Computed values

- Hf$_2$VPt (P4/mmm), (1 1 0) facet, 6.9 Å film: PBEsol+DMFT computed bandgap energy 0.00 eV